{"compound": "Nb₃Ru", "space_group": "P4/mmm", "method": "mBEEF", "near-Fermi-level density of states (DOS, window half-width ≈ 0.4 eV) [states/eV per atom]": 0.673}
{"compound": "Hf₂Ni", "space_group": "I4/mcm", "method": "HSE12s", "remark": "without LO-TO splitting", "highest-frequency Γ mode without LO–TO splitting [cm-1]": 210}